Formula; Space group; System; Method; Remark; Result
RuPt8; I4/mmm; -; r²SCAN; doubtful: the cells may be in different spin or electronic states, so their differences needn't come from the stated change; "cell parameter a 8.344 Å; c-axis lattice parameter 3.914 Å; mean nearest-neighbour distance 2.746 Å; mean interatomic distance between platinum and its 12 nearest neighbouring atoms 2.780 Å"
In4Ga3P6As; R3m; Sb substituting for P (site 1 of 6), 1 in 18; r²SCAN; -; "cell parameter a 4.078 Å; c-axis lattice parameter 70.27 Å; average distance from the dopant site to its 4 nearest neighbors 2.678 Å; change in cell volume per atom 1.569 %"
Pt2Bi3Te; P-3, no. 147; Pb at the Pt position (next to 6 Bi), 1 out of 12; r²SCAN; -; "cell parameter a 8.227 Å; c-axis lattice parameter 5.590 Å; average distance from the dopant site to its 6 nearest neighbors 3.107 Å; change in cell volume per atom 0.959 %"
Ag11CuSn3Sb; Pmm2, no. 25; -; r²SCAN; -; "cell parameter a 4.781 Å; b lattice parameter 11.88 Å; c-axis lattice parameter 5.237 Å"
Rh3Pb; Fmmm, no. 69; -; r²SCAN; -; "cell parameter a 5.738 Å; b lattice parameter 5.739 Å; c-axis lattice parameter 7.668 Å; mass density 13.57 g/cm3; mean nearest-neighbour distance 2.791 Å; mean interatomic distance between lead and its 12 nearest neighbouring atoms 2.817 Å"
Mo2CrPtN; P4/mmm, no. 123; -; r²SCAN; doubtful; "cell parameter a 4.071 Å; c-axis lattice parameter 3.962 Å"
Sc4SbTe3; C2/m, no. 12; I at the Te position (site 1 of 2), 1 out of 18; r²SCAN; -; "cell parameter a 8.369 Å; b lattice parameter 11.81 Å; c-axis lattice parameter 4.163 Å; average distance from the dopant site to its 6 nearest neighbors 3.176 Å; change in cell volume per atom 0.537 %"
InGa3PSb3; R3m, no. 160; Sn at the Ga position, 1 out of 12; r²SCAN; -; "cell parameter a 8.650 Å; c-axis lattice parameter 10.57 Å; average distance from the dopant site to its 4 nearest neighbors 2.785 Å; change in cell volume per atom 2.132 %"